First-principles data

Ru(acac)2(CO)2 adsorbed on Ru(10-15) precovered with 5.9 Al per nm², 1.69 nm² cell, acac: acetylacetonate
functional: RPBE//rev-vdW-DF2
remark: the same calculation in rev-vdW-DF2 missed its lab check on clean surfaces
adsorption energy, with more negative values meaning stronger binding: -1.43 eV

a-InGaZnO₄, O atom (neighbours Ga at 1.86 Å (which has 5 O), Ga at 2.01 Å (5 O), In at 2.11 Å (5 O); H at 2.21 Å; 2.21 Å from the defect) at an O vacancy with one H 2.6 Å away (charge -1; as H on metal; the missing O was bonded to 1 In, 1 Ga and 1 Zn; the metals nearest to the vacant site are In at 1.5 Å, Ga at 1.6 Å, Ga at 2.6 Å, Ga at 3.5 Å and Ga at 3.6 Å)
functional: HSE06 ΔSCF on r2SCAN geometries
remark: not checked against measurements; a learned potential made the glass; the structure isn't a minimum in HSE06; metals trap two of the electrons, and in HSE06 such forms are almost never as stable as charge +1; without the cell's charged background, about 0.2 eV higher per unit of positive charge
O 1s chemical shift in binding energy, referenced to the average of all O sites in the defect-free film: -0.93 eV